Computed values

* orthorhombic BaSr₂CaSe₄ [Cmmm], +0.75% (010) biaxial strain: GGA-PBEsol static dielectric constant 13
* trigonal CsNaPH [P3m1], pressurized to 3 GPa: SG4 static dielectric constant 9